Simulation summary

formula & case & functional & remark & result \\
\hline
Si(100)-(2×1):H,OH (one of each per dimer, OH at the same end of every dimer in a row) & band of the rock of CH2 bonded to C and N (mixed with the rock of CH3 bonded to C; rock of CH3 bonded to N; the higher in wavenumber of 2 such; one mode per cell) at the reacting site after the step O-H* + Hf(NEtMe)4 → O-Hf(NEtMe)3* + HNEtMe, cell area 1.2 nm² & PBEsol & not checked against measurements; the product may have lower forms; rough, from few k-points & IR band intensity per simulation cell (sum over both field directions parallel to the surface) 32 km/mol \\
NH$_{2}$/H-terminated AlN(10$\bar{1}$0) (one NH$_{2}$ on each surface Al, one H on each surface N) & band of the N-H stretch of NH bonded to Al and Mo (one mode per cell) at the reacting site after the step N-H* + MoO2Cl2 → N-MoO2Cl* + HCl, cell area 0.9 nm² & r2SCAN+rVV10 & not checked against measurements; the product may have lower forms & I$_{IR}$ per cell (E ⊥ surface) 0.0 km/mol \\